Calculated properties

At the r2SCAN level, a SrSnP2O8(311) slab [C2/c] (terminated by half a plane of O over half a plane of O and O) shows a surface energy γ of 0.79 J/m^2.
At the r2SCAN+rVV10 level, a Sn5S6(10-1) slab [C2/m] (terminated by Sn5S6 over Sn5S6) shows a surface energy γ of 0.36 J/m^2.
At the r2SCAN level, a Sn2Cu4Sr(110) slab [I4/mcm] (terminated by half a plane of Sr over Sn) shows a surface energy γ of 0.95 J/m^2.
At the r2SCAN level, a platinum manganese(101) slab [P4/mmm] (terminated by MnPt over MnPt) shows a surface energy γ of 1.76 J/m^2.
According to r2SCAN, an yttrium borate(310) slab [Cmcm] (terminated by 2 B over 2 O) has a surface energy γ of 0.91 J/m^2.
At the r2SCAN+rVV10 level, an IrBa8O2(001) slab [C2/m] (terminated by O over Ba) shows a surface energy γ of 0.36 J/m^2.
According to r2SCAN+rVV10, the (100) surface of BaSn2O2(OH)2 [P21/m] (ending in O over H) has a surface energy γ of 0.40 J/m^2.
According to r2SCAN, a perovskite gadolinium nickelate(100) slab [Pnma] (terminated by 2 O over Gd) has a surface energy γ of 1.45 J/m^2.